First-principles data

Hf5N2 (No. 15)
functional: DFT-r2SCAN
net magnetic moment μ: 0.0 μ_B/atom

NbOF (No. 186)
functional: r²SCAN+rVV10
net magnetic moment μ: 0.0 μ_B/atom